Simulation summary

## V$_{6}$RhCu (Pm$\bar{3}$), $\mathrm{O_{i}}^{0}$, periodic cell with 32 atoms
r²SCAN+D3(BJ) results
mean density of states in a window of roughly ±0.4 eV centred on E$_{F}$: 0.971 states/eV per atom

## PtAu2 (I4/mmm)
r2SCAN meta-GGA results
mean density of states in a window of roughly ±0.4 eV centred on E$_{F}$: 0.428 states/eV per atom

## Cd$_{3}$In (P4/mmm), +0.8% biaxial strain in the (001) plane
r²SCAN+D3(BJ) results
mean density of states in a window of roughly ±0.4 eV centred on E$_{F}$: 0.323 states/eV per atom

## Zr3Se4Te2, neutral Se vacancy (site 1 of 2) in a sheet, 27-atom cell
DFT (PBEsol) results
mean density of states in a window of roughly ±0.4 eV centred on E$_{F}$: 0.424 states/eV per atom

## Ba2Mg4In3Ga (C222), Sn substituting for In (5-fold site), 1 in 9
r²SCAN+D3(BJ)-ATM results
mean density of states in a window of roughly ±0.4 eV centred on E$_{F}$: 0.530 states/eV per atom

## HfTaSSe$_{3}$ (P3m1)
r2SCAN meta-GGA results
mean density of states in a window of roughly ±0.4 eV centred on E$_{F}$: 0.344 states/eV per atom

## Ca$_{4}$AuBi$_{3}$ (P4/mmm), $\mathrm{Ag_{Au}}$, site fraction 1/4
HSE06 hybrid DFT results
remark: doubtful
mean density of states in a window of roughly ±0.4 eV centred on E$_{F}$: 0.231 states/eV per atom

## Al$_{4}$Zr$_{2}$C$_{5}$ (R$\bar{3}$m), $\mathrm{Ru_{Zr}}$, site fraction 1/8
HSE06 hybrid DFT results
mean density of states in a window of roughly ±0.4 eV centred on E$_{F}$: 0.182 states/eV per atom

## CaPdIn (P31m), $\mathrm{N_{i}}^{0}$, periodic cell with 27 atoms
r²SCAN+SOC results
mean density of states in a window of roughly ±0.4 eV centred on E$_{F}$: 0.427 states/eV per atom

## ScHf$_{6}$N$_{8}$ (Fm$\bar{3}$m), $\mathrm{Va_{Hf}}^{0}$, periodic cell with 30 atoms
MVS results
mean density of states in a window of roughly ±0.4 eV centred on E$_{F}$: 0.085 states/eV per atom

## LaAg$_{6}$Al$_{6}$ (C2/m), $\mathrm{B_{i}}^{0}$, periodic cell with 26 atoms
DFT (PBEsol) results
mean density of states in a window of roughly ±0.4 eV centred on E$_{F}$: 0.292 states/eV per atom

## Hf$_{2}$ZrN (Pnna), $\mathrm{Zr_{i}}^{0}$, periodic cell with 32 atoms
r2SCAN meta-GGA results
mean density of states in a window of roughly ±0.4 eV centred on E$_{F}$: 0.555 states/eV per atom

## NdNi2B2C (I4/mmm, No. 139)
DFT (PBEsol) results
mean density of states in a window of roughly ±0.4 eV centred on E$_{F}$: 1.273 states/eV per atom
spin polarization P close to the Fermi level: 71.04 %
highest spin magnetic moment among all atomic sites: 2.944 μB

## A15 V3Si (Pm-3n), Pb substituting for Si, 12.5% Pb
DFT (PBEsol) results
mean density of states in a window of roughly ±0.4 eV centred on E$_{F}$: 1.166 states/eV per atom

## Ti$_{8}$Mn$_{2}$CoRh$_{5}$ (I4/mmm)
r2SCAN meta-GGA results
mean density of states in a window of roughly ±0.4 eV centred on E$_{F}$: 0.706 states/eV per atom
spin polarization P close to the Fermi level: 10.44 %
highest spin magnetic moment among all atomic sites: 1.582 μB

## Hf$_{4}$Zr$_{4}$MoW$_{3}$Ir$_{4}$ (P$\bar{4}$3m)
DFT (PBEsol) results
mean density of states in a window of roughly ±0.4 eV centred on E$_{F}$: 0.785 states/eV per atom
formation energy referenced to the F$\bar{4}$3m phases of HfZrMoIr and HfZrWIr: 0.450 meV/atom